Calculated properties

1. CaZrMn4Si4 [P4/mmm], hafnium substituting for zirconium, 1/4 substitution: PBEsol+DMFT maximum long-time d-shell magnetic moment in the paramagnetic phase 2.115 μ_B, largest instantaneous d-electron local moment 2.697 μ_B